Calculated properties

CsLuO₂ (space group P2₁/m), temperature: 300, carriers: holes, doping: 19; phonons at Γ and the response to a field (r²SCAN+rVV10); ε_static as supplied to AMSET 13.8; effective polar optical phonon energy ħω_po 51 meV